DFT results

Calculations on BiMnGaO5 in Pbam with r2SCAN+U yield a modulus of rigidity (G) of 81 GPa and an E of 210 GPa.

With r2SCAN+rVV10, we obtain for Li2Ba2ThS5 (lithium barium thorium sulfide) in No. 12 a modulus of rigidity (G) of 25 GPa and an E of 64 GPa.

Calculations on MgHg2Se3 (magnesium mercury selenide) in No. 44 with DFT-r2SCAN yield a modulus of rigidity (G) of 15 GPa and an E of 40 GPa.

With DFT-r2SCAN, we obtain for Bi2In4O9 (bismuth indium oxide) in No. 55 a modulus of rigidity (G) of 35 GPa and an E of 90 GPa.

With r2SCAN+U, we obtain for NaO3 (sodium oxide) in No. 44 a modulus of rigidity (G) of 12 GPa and an E of 32 GPa.

With DFT-r2SCAN, we obtain for ThSc2Mg in P4/mmm a modulus of rigidity (G) of 33 GPa and an E of 80 GPa.

Calculations on Dy2ZrS5 (dysprosium zirconium sulfide) in No. 62 with r2SCAN+rVV10 yield a modulus of rigidity (G) of 51 GPa and an E of 130 GPa.

Calculations on LiAlTiO4 (lithium aluminum titanium oxide) in No. 74 with DFT-r2SCAN yield a modulus of rigidity (G) of 93 GPa and an E of 231 GPa.